Computed values

At the DFT (PBE) level, the (010) surface of WMn (Cmm2) (4.2 Å film) shows a work function of 4.7 eV. At the DFT (PBEsol) level, a (111) film of Nb3Sn (≈7 Å thick, Sn → Ga substitution at the outermost Sn sites) shows a work function of 4.8 eV. According to DFT (PBEsol), the (001) surface of BaNi2As2 (C2/m) (11.7 Å film) has a density of states within about 0.2 eV of the Fermi level of 0.656 states/eV per atom. At the DFT (PBEsol) level, a neutral Zr vacancy in anatase-type ZrO2 (I41/amd) (30-atom cell, O-rich) (remark: doubtful: it includes the strain energy of another functional's geometry) shows a defect formation energy of 7.1 eV.